Calculated properties

Task: estimate the HSE06 hybrid DFT result for Mg on Si's site next to a vacancy of O in α-quartz SiO2 (space group P3221) (net spin 0 μB at charge 0 and 1 μB at charge -1, in a metastable form at charge 0) (remark: it has rearranged away from the named sites).
Answer: mass-weighted displacement ΔQ between the charge states (0/-1) 5.67 amu^½ Å and largest displacement of an atom between the charge states (0/-1) 0.83 Å

Q: What does r2SCAN+rVV10 give for Hf(NMe2)4 on the clean Re(0001) surface (non-dissociative adsorption, θ = 0.95 nm⁻²)?
A: The net Bader charge on the adsorbate is -0.14 e and the work function change on adsorption is -1.81 eV.

Q: What does DD-PBE0 on HSE06 geometries give for Os replacing Mg (Os_Mg) in periclase (MgO) (charge +3, spin 3/2, about Oh symmetry, nucleus: Os with 6 O at 1.96 to 1.97 Å, part of the defect and with the most spin)?
A: The net spin on the atom (in its Voronoi cell) is 2.128 electrons.

Task: estimate the r2SCAN+rVV10 result for a top Sn atom (originally bonded to 6 F) carrying 1 SCH3 (the surface has 1 F fewer) on (001) facet of SnF4 (surface unit cell of 1.65 nm²).
Answer: Bader charge of the Sn atom 2.48 e, total Bader charge of the ligands -0.16 e, outward displacement of the Sn atom 0.18 Å, length of the Sn atom's shortest bond to the surface 2.08 Å and number of the Sn atom's remaining bonds to the surface 4

Task: estimate the DFT (PBEsol) result for ordered C-for-Al substitution (1 per 8 Al sites) in AlN (space group P6_3mc, #186) (wurtzite structure, neutral Al7CN8 supercell, space group Cm, sheared on (10-10) along [-12-10], all other stress components relaxed) (remark: not checked against measurements; the cell distorts with no load, and only one orientation of that was followed; earlier instabilities weren't tested).
Answer: ideal shear strength (first peak of the true stress) 11.7 GPa, engineering shear strain at the peak stress 17.5 % and change in the ideal shear strength from the pure host's -30.2 %

Q: What does rev-vdW-DF2 give for Si3H8 adsorbed on Ni/Si-terminated NiSi(111) precovered with 1.3 iPr-amd per nm² (1.54 nm² cell, iPr-amd: N,N'-diisopropylacetamidinate) (remark: an adsorbed state may be short-lived; only a state on top of the layer, and a chemisorbed one may have been missed; it may split as it lands)?
A: The longest Si-H bond length within the adsorbate is 1.50 Å and the Si-Si bond length within the adsorbate is 2.35 Å.

Task: estimate the HSE06 hybrid DFT result for Hg replacing Ga (Hg_Ga) in β-Ga2O3 (space group C2/m, #12) (charge 0, spin 1/2, on the Ga site with 6 O at a mean 2.00 Å, about C1 symmetry, nucleus: O with 3 Ga at 1.88 to 2.13 Å and 1 Hg at 2.15 Å, 2.15 Å from the atom with the most spin).
Answer: isotropic ¹⁷O hyperfine coupling a -47.1 MHz, axial ¹⁷O hyperfine coupling b (A∥ = a + 2b) -35.3 MHz, quadrupole coupling eQVzz/h of ¹⁷O 3.23 MHz, field-gradient asymmetry η 0.83, net spin on the atom (in its Voronoi cell) 0.207 electrons and net s spin on the atom (in its PAW sphere) 0.007 electrons

Q: What does PBEsol on HSE06 geometries give for a regular As-As bond with added F (charge -1; 0.2 Å into the In0.5Ga0.5As from the interface; nearest its centre are F at 2.2 Å, Ga at 3.1 Å and Al at 3.3 Å) in a stack of Al2O3 on As-terminated In0.5Ga0.5As(001) (remark: atoms' shifts narrowly missed their lab check; one small model of the interface; the alloy is an ordered stand-in; the passivant doesn't stay bonded at the defect)?
A: The initial-state In 3d binding-energy shift caused by the defect (one atom 6.7 Å from the defect's centre) is -0.04 eV and the initial-state O 1s binding-energy shift caused by the defect (one atom 6.8 Å from the defect's centre) is -0.02 eV.